With rev-vdW-DF2, we obtain for the dissociation of Mo(C6H6)2* into Mo(C6H6)* and C6H6* on the Mo(110) surface precovered with C6H6 at 1.7 nm⁻² (in-plane cell area 1.75 nm²) (remark: DFT didn't follow the whole path) a transition-state Mo–C bond length for the bond being broken of 3.12 Å, a magnitude of the imaginary frequency at the transition state in the rigid-slab approximation of 37 1/cm and a q_ads(TS), net Bader charge of -1.06 e. Calculations on the Ar + Pt system (two neutral atoms in free space) (lowest electronic state found, unrestricted calculation) with scalar-relativistic r2SCAN yield a N_α − N_β at R = 0.7 Å of 0.00, a N_α − N_β at R = 0.8 Å of 0.00, a N_α − N_β at R = 0.9 Å of 0.00, a N_α − N_β at R = 1 Å of 0.00, a N_α − N_β at R = 1.1 Å of 0.00 and a N_α − N_β at R = 1.2 Å of 0.00. With ωB97X-D3(BJ), we obtain for the gas-phase transition state leading from HfCl4 + Si(CH3)(OSiH3)3 to Hf(CH3)Cl3 + SiCl(OSiH3)3 (singlet path; second reactant: a molecular model of a methyl; surface modeled: a low-k organosilicate) (remark: another of the model's groups binds in the highest saddle, which may lie too low) a length of the developing silicon–chlorine bond of 2.11 Å and a Si–Cl Mayer bond order (forming bond) of 0.93. Calculations on a shorted capacitor of polar (Pca21) Hf0.5Zr0.5O2 (111) between Ag(111) electrodes (6 cation planes thick, ordered alloy, fcc Ag strained to fit the film, abrupt single-domain model, polarization counted from cubic fluorite, at the interface that the polarization points toward) with r2SCAN+rVV10 (remark: not checked against measurements; the electrode is strained by up to 6.6%; an electrode reconstructed) yield a N_contacts/A for O(film)–Ag(electrode) of 2.2 per nm², a shortest contact distance between film O and electrode Ag atoms of 2.30 Å, an average O(film)–Ag(electrode) contact distance of 2.30 Å, a N_contacts/A for Zr(film)–Ag(electrode) of 4.4 per nm², a shortest contact distance between film Zr and electrode Ag atoms of 3.09 Å and an average Zr(film)–Ag(electrode) contact distance of 3.46 Å. With ωB97M-V//r2SCAN+rVV10, we obtain for the reaction Al* + 3 F* + 2 CO(g) → Al vacancy + AlF3(CO)2(g) at a top Al atom (originally bonded to 5 F) on surface site with coordination number 5 on α-AlF3(01-12) (surface area of 1.92 nm² per cell) (remark: not checked against measurements) an overall ΔE per removed atom of 4.49 eV. Calculations on Ni2YP2 (No. 139) (relaxed using the r2SCAN functional) with HSE06 + Boltzmann transport with a constant mean free path (remark: the same calculation in r2SCAN missed its lab check) yield an apparent carrier concentration from the magnitude of the mean Hall coefficient at 295 K of 2.25 ×10²² cm⁻³ and a μ_H/λ at 295 K (mean free path λ in nm) of 1.73 cm² V⁻¹ s⁻¹. Calculations on the gas-phase reaction SiMe3(vinyl) → SiHMe3 + C2H2 with CCSD(T)//PBE0-D3(BJ) (remark: not checked against measurements) yield a ΔrH(298 K) of 175.0 kJ/mol. With r2SCAN with semicore states, we obtain for an In atom (bonded to 5 O at 2.06 to 2.29 Å) in amorphous InGaZnO4 of low density (5.24 g/cm³) (defect-free, quenched sample 3) (remark: such values missed their lab check, which had only other elements; a learned potential made the glass) a ¹¹⁵In NMR quadrupolar coupling parameter C_Q of -301 MHz.